Q: What does RPBE//rev-vdW-DF2 give for MoO<sub>2</sub>F<sub>2</sub>* → MoOF<sub>2</sub>* + O* on Mo(110) precovered with 3.6 C<sub>2</sub>H<sub>5</sub>/nm² (1.12 nm² cell) (remark: the layer rearranges into a higher form than its reference, and a lower one may exist)?
A: The activation barrier from the adsorbed reactant is 0.20 eV and the energy of the transition state relative to the gas-phase reactant is -1.84 eV.

Task: estimate the DD-RSH-CAM result for vanadium (V, which isn't a vacancy) on Ga's site in alpha-Ga2O3 (R-3c).
Answer: distance from the V atom to its nearest neighbour, O (charge -1) 2.08 Å and displacement of the V atom from the lattice site (charge -1) 0.04 Å

Task: estimate the optB86b-vdW result for a 4-layer GaS stack with AbbA BaaB AccA CaaC stacking (sites lettered from the bottom, anions in capitals) (remark: not checked against measurements).
Answer: mean electrostatic potential at layer 2's atoms minus layer 1's (from the bottom) 7.1 mV, mean electrostatic potential at layer 3's atoms minus layer 2's (from the bottom) -15.8 mV and mean electrostatic potential at layer 4's atoms minus layer 3's (from the bottom) -7.3 mV

Task: estimate the PBEsol on HSE06 geometries result for a pair made of an Y atom occupying a Hf lattice site and a Si-on-Hf antisite (YHf–SiHf) in zircon-type hafnium silicate (charge 0, spin 1/2, about Cs symmetry, nucleus: Si with 4 O at 1.59 to 1.65 Å, 3.1 Å from the atom with the most spin) (remark: a lower, rearranged state exists).
Answer: net spin on the atom (in its Voronoi cell) -0.002 electrons